Simulation summary

1. Ga5Pd(101) (space group I4/mcm, #140), Ga-terminated, with Pd beneath: DFT (r2SCAN) workfunction 4.27 eV
2. Sn4Ti6Hf(10-11) (space group R-3m, #166), TiSn-terminated, with Hf beneath: DFT (r2SCAN) workfunction 4.16 eV
3. Sn2Nb(010) (space group Fddd, #70), terminated by a half layer of Nb2Sn2, with Sn beneath: DFT (r2SCAN) workfunction 4.13 eV
4. B2 CoZr(111), Co-terminated, with Zr beneath: DFT (r2SCAN) workfunction 3.72 eV